Compound  Symmetry  System  Theory  Remark  Energy relative to the C2/m order with 44% unlike pairs [meV/atom]
Sc₂AlN₃  C2/m, monoclinic  C2/m-ordered, unlike-pair fraction 39%  SCAN  doubtful: it includes the strain energy of another functional's geometry  3.932
Sc₂InN₃  C2/m, monoclinic  C2/m-ordered, unlike-pair fraction 50%  GGA-PBEsol  -  5.300